Calculated properties

Calculations on the V_Ge⁰ defect in Al3Ge2La (P6_3/mmc, #194) (48-atom cell) with r²SCAN yield a mean density of states in a window of roughly ±0.4 eV centred on EF of 0.402 states/eV per atom.